amorphous oxide of In and Ga in the atomic ratio 1:1, H on metal at interstitial H (charge -1) | HSE06 on r2SCAN geometries (remark: such values missed their lab check, which had only other elements; a learned potential made the glass; some sites include a lasting rearrangement of the glass; most sites probably have a lower form) | average of abs(C_Q) for hydrogen-2 over the 7 sites where it is bound to 2 In: 0.060 MHz | average absolute quadrupolar coupling constant C_Q of H-2, 14 sites bonded to 1 In and 1 Ga: 0.082 MHz